compound  symmetry  system  method  softest optical mode frequency at q = 0 (negative if unstable) [cm^-1]
La2Pd2SnAs  P-6m2  -  PET-OMAD-S (machine-learned potential)  -43.53
FeNi3Al4  P4/mmm  under biaxial strain of -2.4% in the (100) plane  PET-OMAD-S (machine-learned potential)  125.9